First-principles data

Calculations on polar orthorhombic (Pca2_1) HfO2, Sc on 6.25% of cation sites, compensating O vacancies on 1.56% of O sites, uncompensated O vacancies on 3.12% of O sites (stress-free, one quasi-random Hf30Sc2O61 cell, single domain, axis 1 the long one and 3 along the polarization as counted from fluorite) with r2SCAN+rVV10 (remark: not checked against measurements) yield a piezoelectric charge constant d33 of -2.8 pm/V, a piezoelectric charge constant d31 of -2.0 pm/V, a piezoelectric charge constant d32 of -1.7 pm/V, a piezoelectric charge constant d15 of -2.3 pm/V, a piezoelectric charge constant d24 of 6.5 pm/V and a d33,f with in-plane substrate clamping, along c of -3.95 pm/V.

With PBEsol, we obtain for HfO2 (polar orthorhombic, No. 29) doped with Ta on 6.25% of cation sites and N on 3.12% of anion sites (stress-free, one quasi-random Hf30Ta2O62N2 cell, single domain, axis 1 the long one and 3 along the polarization as counted from fluorite) (remark: not checked against measurements) a piezoelectric charge constant d33 of -1.6 pm/V, a piezoelectric charge constant d31 of -3.2 pm/V, a piezoelectric charge constant d32 of -2.0 pm/V, a piezoelectric charge constant d15 of -3.2 pm/V, a piezoelectric charge constant d24 of 8.1 pm/V and a d33,f with in-plane substrate clamping, along c of -3.22 pm/V.

With HSE06, we obtain for ZrO2:Si (polar orthorhombic, Pca2_1) with Si on 6.25% of cation sites and 1.56% of O sites vacant, the vacancies uncompensated (stress-free, one quasi-random Zr30Si2O63 cell, single domain, axis 1 the long one and 3 along the polarization as counted from fluorite) (remark: not checked against measurements) a piezoelectric charge constant d33 of -2.5 pm/V, a piezoelectric charge constant d31 of -5.5 pm/V, a piezoelectric charge constant d32 of -1.3 pm/V, a piezoelectric charge constant d15 of -7.2 pm/V, a piezoelectric charge constant d24 of 7.9 pm/V and a d33,f with in-plane substrate clamping, along c of -4.16 pm/V.

With PBEsol, we obtain for wurtzite GaN co-doped with Sr (8.33% of cation sites) and Si (8.33% of cation sites) (stress-free, one quasi-random Ga40Sr4Si4N48 cell, single domain) (remark: the same calculation in r2SCAN+rVV10 missed its lab check) a piezoelectric charge constant d33 of 4.3 pm/V, a piezoelectric charge constant d31 of -1.9 pm/V, a piezoelectric charge constant d15 of -4.4 pm/V and a d33,f with in-plane substrate clamping, along c of 3.14 pm/V.

Calculations on wurtzite Al0.75Sc0.25N alloyed with In at 12.5% of the cation sites (stress-free, one quasi-random Al30Sc12In6N48 cell, single domain) with LDA (remark: the same calculation in r2SCAN+rVV10 missed its lab check) yield a piezoelectric charge constant d33 of 16.3 pm/V, a piezoelectric charge constant d31 of -6.3 pm/V, a piezoelectric charge constant d15 of -3.7 pm/V and a d33,f with in-plane substrate clamping, along c of 9.26 pm/V.

With r2SCAN+rVV10, we obtain for polar orthorhombic (space group No. 29) Hf0.5Zr0.5O2 co-substituted with La (12.5% of cation sites) and Ge (6.25% of cation sites) plus compensating O-site vacancies (3.12% of O sites) (stress-free, one quasi-random Hf13Zr13La4Ge2O62 cell, single domain, axis 1 the long one and 3 along the polarization as counted from fluorite) (remark: not checked against measurements) a piezoelectric charge constant d33 of -1.5 pm/V, a piezoelectric charge constant d31 of 0.7 pm/V, a piezoelectric charge constant d32 of -0.8 pm/V, a piezoelectric charge constant d15 of 8.4 pm/V, a piezoelectric charge constant d24 of 23.6 pm/V and a d33,f with in-plane substrate clamping, along c of -1.60 pm/V.

Calculations on Pca2₁ Hf0.5Zr0.5O2 with 12.5% La on cation sites, compensated by vacancies on 3.12% of O sites (stress-free, one quasi-random Hf14Zr14La4O62 cell, single domain, axis 1 the long one and 3 along the polarization as counted from fluorite) with LDA (remark: not checked against measurements; functionals disagree widely) yield a piezoelectric charge constant d33 of -0.7 pm/V and a d33,f with in-plane substrate clamping, along c of -2.02 pm/V.

With LDA, we obtain for Pca2₁ ZrO2 with 6.25% Yb on cation sites, compensated by vacancies on 1.56% of O sites (stress-free, one quasi-random Zr30Yb2O63 cell, single domain, axis 1 the long one and 3 along the polarization as counted from fluorite) (remark: not checked against measurements) a piezoelectric charge constant d33 of -3.3 pm/V, a piezoelectric charge constant d31 of 0.7 pm/V, a piezoelectric charge constant d32 of -3.3 pm/V, a piezoelectric charge constant d15 of -1.0 pm/V, a piezoelectric charge constant d24 of 9.6 pm/V and a d33,f with in-plane substrate clamping, along c of -4.20 pm/V.

Calculations on Ce-substituted Pca2₁ Hf0.5Zr0.5O2, 18.8% of cation sites (stress-free, one quasi-random Hf13Zr13Ce6O64 cell, single domain, axis 1 the long one and 3 along the polarization as counted from fluorite) with LDA (remark: not checked against measurements) yield a piezoelectric charge constant d33 of -3.0 pm/V, a piezoelectric charge constant d31 of 1.0 pm/V, a piezoelectric charge constant d32 of -2.0 pm/V, a piezoelectric charge constant d15 of 0.2 pm/V, a piezoelectric charge constant d24 of 10.0 pm/V and a d33,f with in-plane substrate clamping, along c of -3.50 pm/V.

With PBEsol, we obtain for wurtzite GaN co-doped with Be (8.33% of cation sites) and Ti (8.33% of cation sites) (stress-free, one quasi-random Ga40Be4Ti4N48 cell, single domain) (remark: the same calculation in r2SCAN+rVV10 missed its lab check) a piezoelectric charge constant d33 of 3.0 pm/V, a piezoelectric charge constant d31 of -1.4 pm/V, a piezoelectric charge constant d15 of -2.5 pm/V and a d33,f with in-plane substrate clamping, along c of 2.18 pm/V.

Calculations on wurtzite AlN co-doped with Sr (4.17% of cation sites) and Hf (4.17% of cation sites) (stress-free, one quasi-random Al44Sr2Hf2N48 cell, single domain) with LDA (remark: the same calculation in r2SCAN+rVV10 missed its lab check) yield a piezoelectric charge constant d33 of 8.3 pm/V, a piezoelectric charge constant d31 of -3.3 pm/V, a piezoelectric charge constant d15 of -3.9 pm/V and a d33,f with in-plane substrate clamping, along c of 5.80 pm/V.

Calculations on wurtzite AlN with Sr on 12.5% of the cation sites and Sn on 12.5% of the cation sites (stress-free, one quasi-random Al36Sr6Sn6N48 cell, single domain) with LDA (remark: the same calculation in r2SCAN+rVV10 missed its lab check) yield a piezoelectric charge constant d33 of 6.6 pm/V, a piezoelectric charge constant d31 of -3.0 pm/V, a piezoelectric charge constant d15 of -5.2 pm/V and a d33,f with in-plane substrate clamping, along c of 4.37 pm/V.

With HSE06, we obtain for Pca2₁ ZrO2 with 3.12% Mn on cation sites, compensated by vacancies on 1.56% of O sites (stress-free, one quasi-random Zr31MnO63 cell, single domain, axis 1 the long one and 3 along the polarization as counted from fluorite) (remark: not checked against measurements) a piezoelectric charge constant d33 of -1.2 pm/V, a piezoelectric charge constant d31 of -4.0 pm/V, a piezoelectric charge constant d32 of -2.8 pm/V, a piezoelectric charge constant d15 of -3.9 pm/V, a piezoelectric charge constant d24 of 7.4 pm/V and a d33,f with in-plane substrate clamping, along c of -3.12 pm/V.

With LDA, we obtain for wurtzite Ga0.75Sc0.25N alloyed with Gd at 2.08% of the cation sites (stress-free, one quasi-random Ga35Sc12GdN48 cell, single domain) (remark: the same calculation in r2SCAN+rVV10 missed its lab check) a piezoelectric charge constant d33 of 10.5 pm/V, a piezoelectric charge constant d31 of -4.2 pm/V, a piezoelectric charge constant d15 of -4.0 pm/V and a d33,f with in-plane substrate clamping, along c of 6.40 pm/V.

With r2SCAN+rVV10, we obtain for wurtzite GaN co-doped with Be (4.17% of cation sites) and Ti (4.17% of cation sites) (stress-free, one quasi-random Ga44Be2Ti2N48 cell, single domain) (remark: this method missed its lab check) a piezoelectric charge constant d33 of 2.7 pm/V, a piezoelectric charge constant d31 of -1.3 pm/V, a piezoelectric charge constant d15 of -2.8 pm/V and a d33,f with in-plane substrate clamping, along c of 1.98 pm/V.

With HSE06, we obtain for wurtzite GaN alloyed with Yb at 16.7% of the cation sites (stress-free, one quasi-random Ga40Yb8N48 cell, single domain) (remark: the same calculation in r2SCAN+rVV10 missed its lab check) a piezoelectric charge constant d33 of 6.7 pm/V, a piezoelectric charge constant d31 of -2.9 pm/V, a piezoelectric charge constant d15 of -3.5 pm/V and a d33,f with in-plane substrate clamping, along c of 4.41 pm/V.

With LDA, we obtain for polar orthorhombic (Pca21) ZrO2 with Ga on 3.12% of the cation sites and Ta on 3.12% of the cation sites (stress-free, one quasi-random Zr30GaTaO64 cell, single domain, axis 1 the long one and 3 along the polarization as counted from fluorite) (remark: not checked against measurements) a piezoelectric charge constant d33 of -3.4 pm/V, a piezoelectric charge constant d31 of -1.7 pm/V, a piezoelectric charge constant d32 of -3.0 pm/V, a piezoelectric charge constant d15 of -2.6 pm/V, a piezoelectric charge constant d24 of 10.0 pm/V and a d33,f with in-plane substrate clamping, along c of -5.00 pm/V.

With LDA, we obtain for Te-substituted Pca2₁ Hf0.5Zr0.5O2, 12.5% of cation sites (stress-free, one quasi-random Hf14Zr14Te4O64 cell, single domain, axis 1 the long one and 3 along the polarization as counted from fluorite) (remark: not checked against measurements; functionals disagree widely) a piezoelectric charge constant d33 of -1.4 pm/V and a d33,f with in-plane substrate clamping, along c of -2.90 pm/V.

With LDA, we obtain for Pca2₁ Hf0.5Zr0.5O2 with 6.25% Yb on cation sites, compensated by vacancies on 1.56% of O sites (stress-free, one quasi-random Hf15Zr15Yb2O63 cell, single domain, axis 1 the long one and 3 along the polarization as counted from fluorite) (remark: not checked against measurements) a piezoelectric charge constant d33 of -2.9 pm/V, a piezoelectric charge constant d31 of -0.2 pm/V, a piezoelectric charge constant d32 of -2.6 pm/V, a piezoelectric charge constant d15 of -1.2 pm/V, a piezoelectric charge constant d24 of 8.5 pm/V and a d33,f with in-plane substrate clamping, along c of -3.83 pm/V.

With HSE06, we obtain for wz-AlN:Sc (25 at.% of cations) with Sc in unbroken [0001] columns (stress-free, Al36Sc12N48 cell, single domain) a piezoelectric charge constant d33 of 13.6 pm/V, a piezoelectric charge constant d31 of -5.0 pm/V, a piezoelectric charge constant d15 of -2.5 pm/V and a d33,f with in-plane substrate clamping, along c of 8.62 pm/V.

With PBEsol, we obtain for wurtzite GaN co-doped with Zn (12.5% of cation sites) and Si (12.5% of cation sites) (stress-free, one quasi-random Ga36Zn6Si6N48 cell, single domain) (remark: the same calculation in r2SCAN+rVV10 missed its lab check) a piezoelectric charge constant d33 of 2.7 pm/V, a piezoelectric charge constant d31 of -1.5 pm/V, a piezoelectric charge constant d15 of -3.3 pm/V and a d33,f with in-plane substrate clamping, along c of 1.92 pm/V.

With PBEsol, we obtain for Pca2₁ Hf0.5Zr0.5O2 with 9.38% Ba on cation sites, compensated by vacancies on 4.69% of O sites (stress-free, one quasi-random Zr15Hf14Ba3O61 cell, single domain, axis 1 the long one and 3 along the polarization as counted from fluorite) (remark: not checked against measurements; a more distorted form of the stress-free polar phase is lower) a piezoelectric charge constant d33 of -10.0 pm/V, a piezoelectric charge constant d31 of 16.1 pm/V, a piezoelectric charge constant d32 of -18.6 pm/V, a piezoelectric charge constant d15 of -3.6 pm/V, a piezoelectric charge constant d24 of 5.7 pm/V and a d33,f with in-plane substrate clamping, along c of -8.01 pm/V.

With r2SCAN+rVV10, we obtain for wurtzite ZnO co-doped with Na (25% of cation sites) and Ga (25% of cation sites) (stress-free, one quasi-random Zn24Na12Ga12O48 cell, single domain) (remark: this method missed its lab check; the gap is narrow, which makes responses unsure) a piezoelectric charge constant d33 of 17.4 pm/V, a piezoelectric charge constant d31 of -8.3 pm/V, a piezoelectric charge constant d15 of -13.8 pm/V and a d33,f with in-plane substrate clamping, along c of 8.14 pm/V.

With r2SCAN+rVV10, we obtain for wurtzite Al0.75Sc0.25N alloyed with In at 2.08% of the cation sites (stress-free, one quasi-random Al35Sc12InN48 cell, single domain) (remark: this method missed its lab check) a piezoelectric charge constant d33 of 13.9 pm/V, a piezoelectric charge constant d31 of -5.3 pm/V, a piezoelectric charge constant d15 of -2.8 pm/V and a d33,f with in-plane substrate clamping, along c of 8.57 pm/V.

Calculations on wurtzite GaN with Zn on 8.33% of the cation sites and Ge on 8.33% of the cation sites (stress-free, one quasi-random Ga40Zn4Ge4N48 cell, single domain) with PBEsol (remark: the same calculation in r2SCAN+rVV10 missed its lab check) yield a piezoelectric charge constant d33 of 2.7 pm/V, a piezoelectric charge constant d31 of -1.5 pm/V, a piezoelectric charge constant d15 of -3.2 pm/V and a d33,f with in-plane substrate clamping, along c of 1.96 pm/V.

Calculations on wurtzite Al0.83Sc0.17N alloyed with Ga at 33.3% of the cation sites (stress-free, one quasi-random Al24Ga16Sc8N48 cell, single domain) with r2SCAN (remark: the same calculation in r2SCAN+rVV10 missed its lab check) yield a piezoelectric charge constant d33 of 7.2 pm/V, a piezoelectric charge constant d31 of -3.0 pm/V, a piezoelectric charge constant d15 of -2.9 pm/V and a d33,f with in-plane substrate clamping, along c of 4.92 pm/V.

Calculations on Pca2₁ Hf0.5Zr0.5O2 with 18.8% Al on cation sites, compensated by vacancies on 4.69% of O sites (stress-free, one quasi-random Hf13Zr13Al6O61 cell, single domain, axis 1 the long one and 3 along the polarization as counted from fluorite) with r2SCAN+rVV10 (remark: not checked against measurements) yield a piezoelectric charge constant d33 of -4.0 pm/V, a piezoelectric charge constant d31 of -0.7 pm/V, a piezoelectric charge constant d32 of -1.2 pm/V, a piezoelectric charge constant d15 of -0.2 pm/V, a piezoelectric charge constant d24 of 5.3 pm/V and a d33,f with in-plane substrate clamping, along c of -4.65 pm/V.

Calculations on polar orthorhombic (space group No. 29) ZrO2 co-substituted with La (6.25% of cation sites) and Ga (6.25% of cation sites) plus compensating O-site vacancies (3.12% of O sites) (stress-free, one quasi-random Zr28La2Ga2O62 cell, single domain, axis 1 the long one and 3 along the polarization as counted from fluorite) with PBEsol (remark: not checked against measurements; the polar phase is strongly distorted) yield a piezoelectric charge constant d33 of 0.1 pm/V, a piezoelectric charge constant d31 of 24.2 pm/V, a piezoelectric charge constant d32 of -23.9 pm/V, a piezoelectric charge constant d15 of 0.4 pm/V, a piezoelectric charge constant d24 of 21.1 pm/V and a d33,f with in-plane substrate clamping, along c of -2.33 pm/V.

Calculations on polar orthorhombic (Pca21) HfO2 with Nb on 3.12% of the cation sites and N on 1.56% of the anion sites (stress-free, one quasi-random Hf31NbO63N cell, single domain, axis 1 the long one and 3 along the polarization as counted from fluorite) with LDA (remark: not checked against measurements) yield a piezoelectric charge constant d33 of -2.3 pm/V, a piezoelectric charge constant d31 of -1.7 pm/V, a piezoelectric charge constant d32 of -1.9 pm/V, a piezoelectric charge constant d15 of -1.9 pm/V, a piezoelectric charge constant d24 of 7.8 pm/V and a d33,f with in-plane substrate clamping, along c of -3.51 pm/V.

With r2SCAN, we obtain for Pca2₁ HfO2 with 6.25% Sc on cation sites, compensated by vacancies on 1.56% of O sites (stress-free, one quasi-random Hf30Sc2O63 cell, single domain, axis 1 the long one and 3 along the polarization as counted from fluorite) (remark: not checked against measurements) a piezoelectric charge constant d33 of -1.3 pm/V, a piezoelectric charge constant d31 of -3.3 pm/V, a piezoelectric charge constant d32 of -1.7 pm/V, a piezoelectric charge constant d15 of -3.0 pm/V, a piezoelectric charge constant d24 of 6.7 pm/V and a d33,f with in-plane substrate clamping, along c of -2.79 pm/V.

With PBEsol, we obtain for wurtzite-type Al0.67Sc0.33N substituted with zinc on 6.25% of the cation sites and compensating nitrogen vacancies on 2.08% of the nitrogen sites (stress-free, one quasi-random Al29Sc16Zn3N47 cell, single domain) (remark: the same calculation in r2SCAN+rVV10 missed its lab check) a piezoelectric charge constant d33 of 30.5 pm/V, a piezoelectric charge constant d31 of -10.9 pm/V, a piezoelectric charge constant d15 of -3.1 pm/V and a d33,f with in-plane substrate clamping, along c of 15.21 pm/V.

Calculations on wurtzite-type Al0.75Sc0.25N doped with silicon on 2.08% of the cation sites and carbon on 2.08% of the anion sites (stress-free, one quasi-random Al35Sc12SiCN47 cell, single domain) with r2SCAN (remark: the same calculation in r2SCAN+rVV10 missed its lab check) yield a piezoelectric charge constant d33 of 14.4 pm/V, a piezoelectric charge constant d31 of -5.3 pm/V, a piezoelectric charge constant d15 of -2.3 pm/V and a d33,f with in-plane substrate clamping, along c of 9.02 pm/V.